Task: estimate the r2SCAN meta-GGA result for an In atom (bonded to 6 O at 2.05 to 2.34 Å) in amorphous In-Ga oxide (In:Ga = 3:1) (defect-free, quenched sample 6) (remark: such values missed their lab check, which had only other elements; a learned potential made the glass).
Answer: quadrupole coupling C_Q of ¹¹⁵In -254 MHz and field-gradient asymmetry η 0.18

Q: What does r2SCAN+rVV10 give for an isolated Cl adatom on siloxane-terminated α-quartz SiO2(0001) (remark: this method missed its lab check on barriers; the search for paths was incomplete)?
A: The hopping diffusion barrier in the easiest direction is 0.068 eV and the hopping diffusion barrier in the second easiest direction is 0.076 eV.

Task: estimate the HSE06 hybrid DFT result for the C vacancy complexed with vanadium replacing Si in 4H-SiC (P63mc) (4H polytype, charge -2, spin 1/2, on the hexagonal site of C and the quasi-cubic site of Si, about Cs symmetry, nucleus: C with 3 Si at 1.84 to 1.86 Å and 1 V at 2.26 Å, 2.26 Å from the atom with the most spin).
Answer: principal ¹³C hyperfine value (smallest in size) -17.1 MHz, principal ¹³C hyperfine value (middle in size) -18.9 MHz, principal ¹³C hyperfine value (largest in size) -19.7 MHz and core-polarization part of the isotropic ¹³C hyperfine coupling 1.34 MHz

Task: estimate the PBE0-D3(BJ)/SMD//B3LYP-D4 result for the aqueous cleavage of the Si-Cl bond of Si(SiH3)3-Cl (a cluster model of silicon after a halogen's etch) by HO2⁻ (keeping its O-O bond) (3 additional explicit water molecules, 1 M etchant, associative mechanism) (remark: this method missed its lab check; no saddle was found, so a constrained structure stands in for it).
Answer: Gibbs energy of the first transition state relative to the separated reactants (Si-O forms, 25 °C) 24.1 kJ/mol

Q: What does r2SCAN meta-GGA give for an In atom (bonded to 6 O at 2.07 to 2.38 Å) in amorphous In-Ga-Zn oxide (In:Ga:Zn = 1:2:1) (defect-free, quenched sample 5) (remark: such values missed their lab check, which had only other elements; a learned potential made the glass)?
A: The quadrupole coupling C_Q of ¹¹⁵In is 255 MHz and the field-gradient asymmetry η is 0.74.

Q: What does PBEsol (partly with r2SCAN force constants) + T-matrix and Boltzmann transport give for a Si interstitial (Si_i) in beta-Ga2O3 (q = +4, defect density 1×10²⁰ cm⁻³, RTA at 300 K, without phonon-carrier scattering) (remark: the same calculation in r2SCAN missed its lab check on dopants that give free carriers; the defect's scattering is probably a little low; rough, as a distortion around the defect is nearly unstable)?
A: The phonon frequency (below which 50% of the heat is carried) is 2.1 THz and the phonon mean free path (below which 50% of the heat is carried) is 30 nm.

Task: estimate the r2SCAN + T-matrix and Boltzmann transport result for Cr replacing Zn (CrZn) in ZnInGaO4 (R3m) (ordered structure, charge state +2, 2 unpaired electrons, free-carrier scattering neglected, defect concentration 1 × 10²⁰ cm⁻³) (remark: this method missed its lab check on dopants that give free carriers; leaves out scattering by the defect's spin or reorientation; the real, disordered material conducts heat much less well).
Answer: mean phonon-defect scattering rate from the mass change alone (1.5 THz) 0.023 ns⁻¹

Task: estimate the BEEF-vdW on rev-vdW-DF2 geometries result for an ordered monolayer of the alkyne C20H38 (C-H* + R-C≡CH → C-CH=CHR*, R = octadecyl) on diamond(111) with each outermost C atom bearing one H (4.56 molecules/nm², 1 per cell) (remark: not checked against measurements).
Answer: reaction energy per molecule (from the uncoated surface and the gas, negative if favourable) -1.95 eV

Q: What does TASK on r2SCAN geometries give for R3m InGaZnO4 with Si substituted for 4% of the Zn atoms (4.9×10²⁰ cm⁻³) (non-SOC calculation, crystal with distinct Ga and Zn layers, ordered array of charge-neutral dopants, local symmetry Cs, undoped lattice constants from r2SCAN) (remark: the same calculation in HSE06 missed its lab check)?
A: The computed change in the band gap on doping (between the host-like band edges) is -0.059 eV.

Task: estimate the TASK result for an O vacancy near the interface of amorphous SiO2 on monolayer MoS2 (3.2 Å into the amorphous SiO2 from interface 2, at a site bonded to 2 Si) (remark: one site in one model; not converged with the cell's size; the same calculation in HSE06 missed its lab check).
Answer: effective correlation energy U (charge +1) -1.13 eV

Task: estimate the r2SCAN meta-GGA result for an O atom (bonded to 2 Ga and 1 Zn at 1.81 to 2.03 Å) in amorphous Ga-Zn mixed oxide with a molar Ga-to-Zn ratio of 2:1 (no defects, quench #7) (remark: such values missed their lab check; a learned potential made the glass).
Answer: quadrupole coupling C_Q of ¹⁷O -4.40 MHz and field-gradient asymmetry η 0.74

Q: What does LAK on r2SCAN geometries give for an In atom (bonded to 6 O; 2.77 Å from the defect) at interstitial H (charge -1; as H on metal; nearest metals Ga at 1.5 Å, In at 2.0 Å, In at 2.8 Å, Ga at 3.1 Å and In at 3.5 Å) in amorphous In-Ga oxide (In:Ga = 1:1) (remark: such values missed their lab check, which had only other elements; a learned potential made the glass; usually not the lowest form at this charge)?
A: The quadrupole coupling C_Q of ¹¹⁵In is -97 MHz.

Q: What does r2SCAN meta-GGA give for Mo at the Σ11 (113)[1-10] symmetric tilt grain boundary in fcc Rh (1.19 solute atoms per nm²) (remark: this method missed its lab check; the solute's site lies off the boundary plane)?
A: The segregation energy from its most stable site in bulk Rh (negative if bound) (most stable site) is -0.01 eV.

Task: estimate the HSE06 hybrid DFT result for Si replacing Hf complexed with C replacing O (SiHf–CO) in HfO2 (Pca21) (charge -1, spin 1/2, on the O site with 4 Hf at a mean 2.18 Å, about C1 symmetry, nucleus: Hf with 6 O at 2.04 to 2.35 Å and 1 C at 2.33 Å, 2.33 Å from the atom with the most spin) (remark: this charge is never the stable one; the electron may be partly the host's own; the isotropic part lacks core polarization).
Answer: principal ¹⁷⁷Hf hyperfine value (smallest in size) 65.4 MHz, principal ¹⁷⁷Hf hyperfine value (middle in size) 66.3 MHz and principal ¹⁷⁷Hf hyperfine value (largest in size) 96.5 MHz

Task: estimate the DD-PBE0 on r2SCAN geometries result for an extra Mn atom in porous organosilicate glass (SiCOH) with two methyl groups to three Si (Fermi level at mid-gap) (remark: not checked against measurements; the glass is a bond-switching model; a higher charge may be more stable; no lower charge was tried).
Answer: most stable charge state 2 e

Q: What does HSE06 hybrid DFT give for F on N's site next to Mn on Ga's site in wurtzite GaN (P63mc) (charge +2, spin 2, about Cs symmetry, nucleus: Ga with 4 N at 1.93 to 1.97 Å, 3.02 Å from the atom with the most spin, mean of 2 alike) (remark: the isotropic part lacks core polarization)?
A: The principal ⁶⁹Ga hyperfine value (smallest in size) is 10.9 MHz, the principal ⁶⁹Ga hyperfine value (middle in size) is 11.7 MHz and the principal ⁶⁹Ga hyperfine value (largest in size) is 14.7 MHz.